{"compound": "lithium niobite (LiNbO₂)", "system": "+1% biaxial strain parallel to (112̄0)", "method": "optB88-vdW", "hole conductivity effective mass (directional harmonic mean) [m_0]": 0.674}
{"compound": "monoclinic GeSiO₄", "space_group": "C2", "system": "-0.5% uniaxial strain parallel to [001]", "method": "DFT-LDA", "remark": "doubtful", "hole conductivity effective mass (directional harmonic mean) [m_0]": 4.391}
{"compound": "trigonal AlLa₅O₉", "space_group": "P3m1", "method": "DFT (PBEsol)", "hole conductivity effective mass (directional harmonic mean) [m_0]": 4.133}
{"compound": "ScInSi2O7", "space_group": "C2", "system": "at 3 GPa", "method": "optB88-vdW", "hole conductivity effective mass (directional harmonic mean) [m_0]": 2.250}